According to DFT (LDA), FeF4 (No. 65) (uniaxial [100] strain of +0.75%) (remark: not the ground state) has a largest spin moment on one atom of 3.085 μB.